rhombohedral Sb4SSeTe4 (R3m, No. 160), neutral tellurium monovacancy (site 3 of 4), simulation box of 40 atoms
functional: r²SCAN+D3(BJ)
mean outward shift of the defect site's first shell of neighbours: -0.249 Å
largest shift of a host atom: 0.267 Å

ScNi6P4 (P-6m2), neutral P vacancy (9-fold site), 33-atom cell
functional: r2SCAN
mean outward shift of the defect site's first shell of neighbours: 0.023 Å
largest shift of a host atom: 0.085 Å

orthorhombic La2Ir5B4 (Fmmm, No. 69), neutral iridium monovacancy (site 1 of 3), simulation box of 33 atoms
functional: r2SCAN
mean outward shift of the defect site's first shell of neighbours: -0.023 Å
largest shift of a host atom: 0.049 Å

tetragonal Sr2PtNSb (P4/mmm, No. 123), neutral antimony monovacancy, simulation box of 30 atoms
functional: r2SCAN
mean outward shift of the defect site's first shell of neighbours: 0.037 Å
largest shift of a host atom: 0.163 Å

tetragonal YTe2 (P4/nmm, No. 129), neutral tellurium antisite on the yttrium site, simulation box of 24 atoms
functional: r2SCAN
remark: doubtful: the cell's symmetry or starting geometry may have kept it from a lower structure
mean outward shift of the defect site's first shell of neighbours: 0.031 Å
largest shift of a host atom: 0.106 Å

Na3Ca3AlP4 (P63mc), neutral P-on-Al antisite, 44-atom cell
functional: r2SCAN
mean outward shift of the defect site's first shell of neighbours: 0.014 Å
largest shift of a host atom: 0.213 Å

triclinic Y6As2SbBi3 (P-1, No. 2), neutral yttrium monovacancy (next to 2 As, 3 Bi and 1 Sb), simulation box of 36 atoms
functional: r2SCAN
mean outward shift of the defect site's first shell of neighbours: -0.025 Å
largest shift of a host atom: 0.177 Å

triclinic Pb4Cd3S5Te2 (P1, No. 1), neutral lead monovacancy (site 1 of 4), simulation box of 28 atoms
functional: PBEsol
mean outward shift of the defect site's first shell of neighbours: 0.102 Å
largest shift of a host atom: 0.238 Å

hexagonal Hf5In3 (P63/mcm, No. 193), neutral hafnium monovacancy (8-fold site), simulation box of 32 atoms
functional: r2SCAN
mean outward shift of the defect site's first shell of neighbours: -0.119 Å
largest shift of a host atom: 0.132 Å

TiCuGeSi (P4/nmm), neutral Cu-on-Si antisite, 32-atom cell
functional: r2SCAN
mean outward shift of the defect site's first shell of neighbours: 0.021 Å
largest shift of a host atom: 0.082 Å

Cs3H2Br (P-3m1), neutral H vacancy, 24-atom cell
functional: r2SCAN
mean outward shift of the defect site's first shell of neighbours: 0.122 Å
largest shift of a host atom: 0.126 Å

tetragonal Ba2MgCu3As4 (P-4m2, No. 115), neutral arsenic monovacancy (site 2 of 3), simulation box of 30 atoms
functional: r2SCAN
mean outward shift of the defect site's first shell of neighbours: 0.171 Å
largest shift of a host atom: 0.177 Å

Cs2IrFCl5 (I4mm), neutral Cl vacancy (site 2 of 2), 36-atom cell
functional: r2SCAN
mean outward shift of the defect site's first shell of neighbours: 0.054 Å
largest shift of a host atom: 0.124 Å

trigonal Sc3Rh2PdGa3 (P31m, No. 157), neutral scandium antisite on the rhodium site, simulation box of 27 atoms
functional: r2SCAN
mean outward shift of the defect site's first shell of neighbours: 0.147 Å
largest shift of a host atom: 0.405 Å

CrPt2Pd (P4/mmm), neutral Pt-on-Cr antisite, 32-atom cell
functional: PBEsol
mean outward shift of the defect site's first shell of neighbours: 0.037 Å
largest shift of a host atom: 0.040 Å

monoclinic Ti3PtSi4 (Pm, No. 6), neutral titanium monovacancy (site 2 of 3), simulation box of 32 atoms
functional: r2SCAN
mean outward shift of the defect site's first shell of neighbours: -0.077 Å
largest shift of a host atom: 0.130 Å